{"compound": "scission of surface-bound RhCl(CO)2 into surface-bound RhCl(CO) and CO on Rh(211) predosed with Al to 5.6 atoms/nm²", "system": "1.07 nm² cell", "method": "harmonic transition-state theory on optB88-vdW//rev-vdW-DF2", "remark": "the same calculation in rev-vdW-DF2 missed its lab check on clean surfaces' barriers; may be too fast, as any rise to the separated fragments isn't counted", "log10 of the reaction probability per incident gas molecule at 300 °C": 0.0}
{"compound": "reaction Mo(C6H6)2* → Mo(cyclo[CCHCHCHCHCH])(C6H6)* + H* on Mo(321) precovered with 10.8 H per nm²", "system": "1.67 nm² cell", "method": "harmonic transition-state theory on optB88-vdW//rev-vdW-DF2", "remark": "the same calculation in rev-vdW-DF2 missed its lab check on clean surfaces' barriers; may be too fast, as any rise to the separated fragments isn't counted", "log10 of the probability of reaction per impinging gas molecule at 300 °C, provided the layer does not block it": 0.0}
{"compound": "reaction chd* → cyclo[CH2CHCHCHCHCH]* + H* on Ru(0001) precovered with 2.5 acac per nm²", "system": "1.59 nm² cell, acac: acetylacetonate, chd: 1,3-cyclohexadiene", "method": "harmonic transition-state theory on r2SCAN+rVV10//rev-vdW-DF2", "remark": "the same calculation in rev-vdW-DF2 missed its lab check on clean surfaces' barriers; any barrier to entering the layer is left out; may be too fast, as any rise to the separated fragments isn't counted", "log10 of the probability of reaction per impinging gas molecule at 300 °C, provided the layer does not block it": 0.0}
{"compound": "reaction HCOOH* → HCO* + OH* on Ir(211) precovered with 1.6 (Cp) per nm²", "system": "1.82 nm² cell", "method": "harmonic transition-state theory on rev-vdW-DF2", "remark": "this method missed its lab check on clean surfaces' barriers; any barrier to entering the layer is left out", "log10 of the probability of reaction per impinging gas molecule at 300 °C, provided the layer does not block it": -0.1}